Calculated properties

regular near-interface C-C bond in SiO2/polar-face 4H-SiC (model 4), 1.1 Å into the 4H-SiC from interface 1, the Si face, (0001), of 4H-SiC against SiO2 by HISS (remark: one site in one model; one charge is only metastable; the same calculation in HSE06 missed its lab check) => Fermi level above the 4H-SiC VBM at which charge states 0 and -1 have equal formation energy 4.67 eV, Fermi level above the 4H-SiC VBM at which charge states 0 and -2 have equal formation energy 4.44 eV, Fermi level above the 4H-SiC VBM at which charge states -1 and -2 have equal formation energy 4.20 eV
tetragonal TiSrO3 (#140), Tc-for-Ti substitution (Tc_{Ti}), charge -1, spin 1, about C2h symmetry, nucleus: O with 2 Ti at 1.92 to 1.98 Å and 3 Sr at 2.74 to 2.78 Å, 4.39 Å from the atom with the most spin, mean of 4 alike by r2SCAN on HSE06 geometries (remark: some of the distortion may be the host's own) => eQV_zz/h at the ¹⁷O nucleus -0.85 MHz, Voronoi spin population of the atom 0.001 electrons
Pd2Si (#189), isolated [0001] wire in vacuum, 1.24 nm in diameter,, 30 atoms per repeat, as Pd20Si10 by RPBE on rescaled r2SCAN geometries (remark: this method missed its lab check on elements' work functions) => work function 4.42 eV
Ge(100)(2×1) with two H atoms per dimer (one on each Ge), etch step (*Ge)2(*GeH)Ge(OH) + HF(g) → (*Ge)(*GeH)GeF(OH) + *GeH (HF breaking the Ge-Ge back bond), 1.28 nm² cell by r2SCAN+rVV10 => ZPE correction to the activation energy from the adsorbed state -0.14 eV, ZPE correction to E_TS (referenced to the separated reactants) -0.05 eV, ZPE(adsorbed reactant state) − ZPE(separated reactants) 0.09 eV, zero-point term in the energy of reaction, referenced to the separated reactants 0.00 eV
bixbyite Sc2O3, N interstitial defect (N_{i}) by HSE06 (remark: a lower state may be missing; the host's gap may be too narrow; this method missed its lab check) => (3+/2+) triple donor level above the valence band 0.89 eV, (3+/2+) triple donor level below the conduction band 4.82 eV, (0/1-) acceptor level above the valence band 2.89 eV, (0/1-) acceptor level below the conduction band 2.83 eV
bixbyite Y2O3, Zn-for-Y substitution (Zn_{Y}), charge +1, spin 1, on the Y site with 6 O at a mean 2.28 Å, about C2 symmetry, nucleus: Y with 6 O at 2.21 to 2.34 Å, 2.34 Å from the atom with the most spin, mean of 2 alike by r2SCAN on HSE06 geometries (remark: a lower, rearranged state exists; the isotropic part lacks core polarization) => ⁸⁹Y isotropic hyperfine coupling constant 3.00 MHz, anisotropic ⁸⁹Y hyperfine parameter b (A∥ = a + 2b) -0.07 MHz
amorphous indium gallium oxide with an atomic In:Ga ratio of 1:2, Ga atom (neighbours O at 1.90, 1.98, 2.04 and 2.04 Å; H at 1.57 Å; nearest metal Ga at 3.12 Å; 1.57 Å from the defect) at an O vacancy holding two H (charge 0; as two H on metals; the missing O was bonded to 1 In and 2 Ga; nearest metals Ga at 2.0 Å, Ga at 2.2 Å, In at 2.3 Å, Ga at 2.8 Å and Ga at 3.5 Å) by HSE06 ΔSCF on r2SCAN geometries (remark: not checked against measurements; a learned potential made the glass) => gallium 2p core-level binding energy minus its mean value in the film without defects -0.60 eV
β-Si3N4 (P63/m), C on Si's site next to C on Si's site, net spin 1 μB at charge -1 and 0 μB at charge -2, in a metastable form at charge -2 by HISS (remark: one charge is never the lowest (negative U)) => ΔQ (-1/-2) 1.45 amu^½ Å, maximum displacement of any atom between the q = -1 and q = -2 geometries 0.25 Å
gaseous NbCl5(C2H4), name: pentachloro(ethylene)niobium by ωB97M-V//ωB97X-D3(BJ) (remark: not checked against measurements) => ionization energy without geometry relaxation 10.62 eV, adiabatic IP (cation undergoes rearrangement) 9.23 eV, vertical electron affinity 2.97 eV, adiabatic electron affinity E_ea 3.43 eV, E(neutral) − E(anion) at the anion's equilibrium geometry 3.68 eV
alpha-GeSe (Pnma), Sr on Ge's site by HSE06 => minimum Sr–Se interatomic distance in charge state 0 3.01 Å, off-center distance of the Sr dopant, charge state 0 0.54 Å
CdTe, Sn-for-Cd substitution (Sn_{Cd}), in its lowest form at each charge by DD-r2SCAN (remark: not checked against measurements) => relaxation volume (charge state +1, electron reservoir at the VBM) 16.5 Å³, relaxation volume ΔV_rel of the +1 charge state, Fermi energy at the conduction band edge 29.9 Å³, biaxial strain coefficient of the formation energy ((001) plane, tensile strain positive) in charge state +1, Fermi energy at the valence-band maximum -28 meV/%, strain coefficient of the formation energy for uniaxial stress along [110], tension positive, charge state q = +1, E_F = VBM -14 meV/%
thermal atomic layer deposition of Ru on Ru(0001) from RuH2(PF3)4 and H2, with RuH2(PF3)4 dosed first, doses: 10 Pa for 2 s then 100 Pa for 10 s, with 5 s purges by a mean-field microkinetic model on optB88-vdW//rev-vdW-DF2 (worse than guessing on published processes) (remark: this model missed its lab check; unlimited, CVD-like growth from an endless supply of gas) => net GPC (Ru, 100 °C) 0.36 atoms/nm², net GPC (Ru, 200 °C) 0.29 atoms/nm², net GPC (Ru, 400 °C) 0.80 atoms/nm²